Calculations on BaCoNPdSr (space group Imma) with LDA (remark: doubtful: it includes the strain energy of another functional's geometry) yield an energy of mixing from Sr2CoPdN and Ba2CoPdN in the P4/mmm structure of 13.43 meV/atom. Calculations on Al₄La₄SSe (space group C2/m) with TASK yield a calculated band gap of 0.00 eV. With LDA, we obtain for AlGaS₂Se (space group Cm) a formation energy of -0.90 eV/atom. With LAK, we obtain for rubidium orthovanadate (space group P4̄3m) a volume of 22.8 Å³/atom. Calculations on Sc₂ZnZr₃ (space group P4/mmm) with HSE06 yield a formation energy of -0.04 eV/atom. Calculations on 1T-platinum(IV) sulfide (+1.5% isotropic strain within the (101̄0) plane) with LDA yield an energy relative to the unstrained cell of 2.939 meV/atom and a mean in-plane stress, positive in tension of 2.012 GPa. Calculations on Au₃CaSi (space group I4mm) with r2SCAN yield a density of 10.82 g/cm³, a mean distance to the nearest neighbour of 2.566 Å, a lattice constant a of 4.383 Å, a lattice constant c of 10.53 Å and a mean distance from the Au site to its first shell of neighbours of 2.431 Å. With PBEsol, we obtain for CuNi₄Ta (space group F4̄3m) a bulk modulus of 236 GPa.